crystal, system, theory, remark, initial-state Ga 1s binding energy relative to the average for gallium in the defect-free film [eV], defect-induced initial-state shift in the Ga 1s binding energy of the same atom [eV]
melt-quenched amorphous InGaZnO4 (quench rate 3 K/ps), "Ga atom (bonded to 4 O; 3.98 Å from the defect) at an O vacancy (charge 0; the missing O was bonded to 3 In; nearest metals In at 1.9 Å, In at 2.0 Å, In at 2.1 Å, Zn at 2.9 Å and Ga at 3.4 Å)", r²SCAN, not checked against measurements; a learned potential made the glass; with the core hole its sign may differ, 0.20, -0.06